Simulation summary

MgZr2Al [P4/mmm] | r²SCAN | reflectance dip wavelength 490 nm | reflectivity at the dip 52 %
In₄Au₃Sr₈N₅ [Immm] | r²SCAN | reflectance dip wavelength 570 nm | reflectivity at the dip 40 %